{"compound": "monoclinic ZrO2", "space_group": "P21/c", "system": "Ta on Zr's site next to interstitial O, charge 0, spin 1/2, about C1 symmetry, nucleus: Zr with 7 O at 2.06 to 2.30 Å, 3.12 Å from the atom with the most spin", "method": "PBEsol on HSE06 geometries", "remark": "this charge is never the stable one; the sign means little, as η is near 1", "⁹¹Zr quadrupole coupling constant C_Q [MHz]": 21.9}